First-principles data

HSE run on ordered Cd0.6Hg0.4Se (Imm2, No. 44) finished: a = 4.360 angstrom, unit-cell parameter b = 21.78 angstrom, unit-cell edge length c = 6.162 angstrom, density = 6.434 g/cc, mean NN distance = 2.665 angstrom, average distance from Se to its 4 nearest neighbors = 2.668 angstrom
HSE run on CsRbCuAuCl6 (I-4m2, No. 119) (remark: doubtful: two programs disagree under PBEsol) finished: optical reflectivity at a wavelength of 589 nm = 28.59 %, optical extinction coefficient at a wavelength of 589 nm = 1.350
PET-MAD-S 1.6 (machine-learned potential) run on ordered CdS0.2Te0.2Se0.6 (Cm, No. 8) finished: ΔEf = -0.62 eV per atom
r²SCAN run on ordered Sc0.75Ga0.25N (C2/m, No. 12) finished: volume per atom = 10.9 Å³/atom
r²SCAN run on La4Ni3PtSn2 (Cm, No. 8) finished: density of electronic states g(E) within roughly 0.4 eV on either side of the Fermi level = 0.712 states/eV per atom, energy relative to the composition-weighted average of La2Ni2Sn and La2Pt2Sn in their Cmmm forms = -8.150 meV per atom
r²SCAN run on AuIn (P6_3/mmc, No. 194) finished: a = 4.282 angstrom, unit-cell edge length c = 5.635 angstrom, density = 11.57 g/cc, mean NN distance = 2.832 angstrom, minimum nearest-neighbour distance = 2.818 angstrom
MVS run on MgAg5Ga6 (C2/m), (010) surface, 13.2 Å film finished: density of electronic states g(E) within roughly 0.2 eV on either side of the Fermi level = 0.334 states/eV per atom
LDA run on Zr6Ti3VAg2 (I4mm, No. 107) (remark: doubtful: it includes the strain energy of another functional's geometry) finished: energy relative to the composition-weighted average of Zr3Ti2Ag and Zr3V2Ag in their P4/mmm forms = 15.40 meV per atom